crystal & case & theory & remark & result \\
\hline
β-Ga2O3 (C2/m) with I on 2.78% of the O sites (1.6×10²¹ cm⁻³) & periodic array of neutral dopants, site beside 3 Ga (1 of them tetrahedral), at the undoped r2SCAN lattice, no spin-orbit coupling & HSE06 on r2SCAN geometries & this method missed its lab check; forms that distort the whole host were lower; the Fermi level is uncertain & Fermi level position above the VBM 5.586 eV; shift of the absorption edge to higher energy 1.461 eV \\
SiO$_{2}$(101) surface in the α-cristobalite phase with a silanol number of 4.9 OH/nm² (single silanols) & etch step (*O)SiF3 + HCl(g) → *OH + SiClF3(g) (HCl breaking the last Si-O back bond), 1.63 nm² slab model & transition-state theory on rev-vdW-DF2//r2SCAN+rVV10 & r2SCAN+rVV10 missed its lab check on barriers & common logarithm of the rate in s⁻¹ per empty site for crossing the barrier from the gas at 1 Torr and 25 °C -12.2; common logarithm of the rate in s⁻¹ per empty site for crossing the barrier from the gas at 1 Torr and 250 °C -6.2; common logarithm of the rate in s⁻¹ per empty site for crossing the barrier from the gas at 1 Torr and 600 °C -2.8; common logarithm of the rate coefficient in s⁻¹ for crossing the barrier from the adsorbed state at 25 °C -8.6; common logarithm of the rate coefficient in s⁻¹ for crossing the barrier from the adsorbed state at 250 °C 0.1; common logarithm of the rate coefficient in s⁻¹ for crossing the barrier from the adsorbed state at 600 °C 4.7 \\
amorphous InGaZnO$_{4}$ quenched at 270 K/ps & O atom (neighbours Zn at 1.92 Å (which has 4 O), Zn at 2.03 Å (4 O), In at 2.09 Å (6 O), In at 2.28 Å (6 O); 1.77 Å from the defect) at an O vacancy (charge +2; the missing O was bonded to 1 In, 1 Ga and 2 Zn; nearest metals Zn at 1.6 Å, In at 2.3 Å, Zn at 2.3 Å, Ga at 2.7 Å and In at 3.4 Å) & r2SCAN with half a core hole & such values missed their lab check; a learned potential made the glass & oxygen K-edge absorption threshold shift ΔE relative to the same atom in the absence of the defect 0.54 eV; ΔE$_{centroid}$ (O K-edge XAS, relative to the same atom without the defect) 0.04 eV \\
pristine anatase TiO$_{2}$(101) & ordered monolayer of the thiol C12H26S (R-SH → RS* + H*, R = dodecyl, H* on a surface anion), packing density 2.58 molecules/nm², 1 per supercell & BEEF-vdW on rev-vdW-DF2 geometries & this kind of calculation missed its lab check; such changes were mostly too negative; protons moved, so the layer isn't quite the equation's product & WF shift vs. uncoated substrate (flat-band vacuum-level step) -1.24 eV \\
(21-30)-oriented 180° domain wall in GaN with the wurtzite structure & IDB* structure, kink-kink separation 2.5 cells, kink-mediated wall motion using the existing kinks, ε$_{biax}$ = -3% (⊥ polar axis) & r2SCAN+rVV10 & this method missed its lab check & excess length normal to the domain wall 5 pm \\
gaseous CH2=C=O & name: ketene & CCSD(T)//ωB97X-D3(BJ) & not checked against measurements; the ion is at best metastable & vertical electron detachment energy of the anion 0.84 eV \\
Sc,Ta-codoped polar orthorhombic Hf$_{0.5}$Zr$_{0.5}$O$_{2}$ (Pca2₁) with 3.12% Sc and 3.12% Ta on the cation sites & 0 GPa, Hf$_{15}$Zr$_{15}$ScTaO$_{64}$ quasirandom supercell, single configuration, single domain, 1-axis on the long axis, 3-axis on the polarization vector as defined from cubic fluorite & HSE06 & not checked against measurements & piezoelectric charge constant d33 -1.6 pm/V; piezoelectric charge constant d31 -4.6 pm/V; piezoelectric charge constant d32 -1.9 pm/V; piezoelectric charge constant d15 -4.0 pm/V; piezoelectric charge constant d24 6.2 pm/V; effective piezoelectric coefficient d33,f of a clamped film along c -3.37 pm/V \\
polar orthorhombic (Pca21) HfO2 with Sc on 3.12% of the cation sites and Ta on 3.12% of the cation sites & stress-free, one quasi-random Hf30ScTaO64 cell, uniform polarization reversal with the polar and spacer layers swapping roles & LDA & not checked against measurements & energy barrier for polarization reversal 128.3 meV per formula unit; energy of the polarization-reversed state with respect to the starting state, for a fixed dopant arrangement -0.1 meV per formula unit; P$_{s}$ along c (ΔP/2) 57.0 μC/cm² \\
diamond cubic elemental silicon & Te–vacancy pair (VSi–TeSi), charge -1, spin 1/2, about Cs symmetry, nucleus: Te with 3 Si at 2.62 to 2.64 Å, part of the defect, 3.32 Å from the atom with the most spin & HSE06 & the isotropic part lacks core polarization; in a test radical the isotropic part was over 25% off the all-electron value & principal ¹²⁵Te hyperfine value (smallest in size) 68.3 MHz; principal ¹²⁵Te hyperfine value (middle in size) 83.3 MHz; principal ¹²⁵Te hyperfine value (largest in size) 101 MHz \\
a-In-Ga-Zn-O (In:Ga:Zn = 1:3:6) containing an H_i defect & mean for O sites in Ga1Zn2 coordination & r2SCAN & a learned potential made the glass; not checked against measurements & relative site energy versus the average O site (q = +1) -0.18 eV \\
amorphous HfO2 on amorphous InGaZnO4 & model's 11 In atoms bonded to six O in the amorphous InGaZnO4 in a stack & PBEsol on HSE06 geometries & atoms' shifts narrowly missed their lab check; one small model of the interface & average initial-state binding-energy shift ΔE$_{B}$ of the In 3d level from its mean in the interior of the amorphous InGaZnO$_{4}$ -0.08 eV; lowest initial-state shift ΔE$_{B}$ of the In 3d level relative to its mean in the interior of the amorphous InGaZnO$_{4}$ -0.28 eV; max initial-state ΔE$_{B}$(In 3d) relative to the average E$_{B}$ inside the amorphous InGaZnO$_{4}$ 0.08 eV \\
H⁻ production by DEA to gas-phase OsH$_{3}$ with OsH$_{2}$ as the neutral fragment & - & CCSD(T)//ωB97X-D3(BJ) & not checked against measurements & 0 K thermochemical limit for the reaction 2.27 eV \\